First-principles data

Hf3 Mo3 Sn2 in R32, No. 155 by SevenNet-l3i5 (machine-learned potential) => B_0 146 GPa